Simulation summary

formula & symmetry & case & method & remark & result \\
\hline
orthorhombic AuTe2Cl & Cmcm & - & WC & doubtful & DOS within ~0.2 eV of E$_F$ 0.106 states/eV per atom \\
Ti4CN3 & R-3m & +3% biaxial strain in the (0001) plane & GGA-PBEsol & - & DOS within ~0.2 eV of E$_F$ 0.385 states/eV per atom; strain-induced change in total energy 29.52 meV atom⁻¹; average in-plane stress (tensile positive) 16.11 GPa \\
AlB$_2$N$_2$P & Cm, no. 8 & -1% biaxial strain in the (001) plane & r2SCAN+D3(BJ) & - & lattice parameter a 12.83 Å; lattice parameter b 2.919 Å; lattice parameter c 8.718 Å; theoretical density 2.693 g/cm3; ⟨d$_{NN}$⟩ 1.617 Å; shortest P–neighbor distance in the first coordination shell 1.800 Å \\
Cd$_2$PF & R$\bar{3}$m, no. 166 & at 10 GPa & PET-OMat-S (machine-learned potential) & - & cell volume per atom 15.4 Å³ per atom \\